Simulation summary

## Rb₂ThAg₂Se₄ in C2/m, #12, Sb(Se) (4-fold site), Sb doping level: 12.5%
r2SCAN+D3(BJ) results
remark: doubtful
net spin magnetic moment per cell: 0.333 Bohr magnetons
largest single-site spin moment (m_max): 0.095 Bohr magnetons

## In₂GaAl₃As₆ in P1, #1, Ge(Ga), 1/4 substitution
r2SCAN+SOC results
remark: doubtful: it includes the strain energy of another functional's geometry
substitution energy E_sub: 1.6 eV

## YPtP in P6̄m2, #187, Sc(Y), 1/12 substitution
r2SCAN+rVV10 results
near-Fermi-level density of states (DOS, window half-width ≈ 0.4 eV): 0.357 states/eV per atom

## triiron aluminide in Fm3̄m, #225, Nb(Fe) (next to 4 Al and 4 Fe), 1/24 substitution
PBEsol results
substitution energy E_sub: 0.8 eV

## PbCuF₄ in C2/m, #12
PBEsol results
CBM effective mass: 1.78 m_e

## Sc₃Pt₃CuGe₂ in P31m, #157
PBEsol results
near-Fermi-level density of states (DOS, window half-width ≈ 0.4 eV): 0.527 states/eV per atom

## dialuminum tritelluride (010) surface in Cc, #9, 6.3 Å thick
SevenNet-l3i5 (machine-learned potential) results
surface formation energy: 0.2 J m⁻²

## ScIrO₄ (001) surface in P2₁/c, #14, 3.5 Å thick
PBEsol results
electron affinity (EA): 5.6 eV

## MgCdZn₃Te₅ (010) surface in Cm, #8, 6.6 Å thick
HSE06 results
calculated min. direct gap: 2.649 eV

## LaRhIn₂ in Cmcm, #63, Ru(Rh), 1/8 substitution
GAM results
near-Fermi-level density of states (DOS, window half-width ≈ 0.4 eV): 0.504 states/eV per atom

## Y2NiIn in P4/mmm, (110) surface, 9.6 Å film
MGGAC results
work function φ: 3.4 eV

## Ga₂AlB₂P₅ in Cm, #8
r2SCAN results
formation energy per atom: -0.4 eV atom⁻¹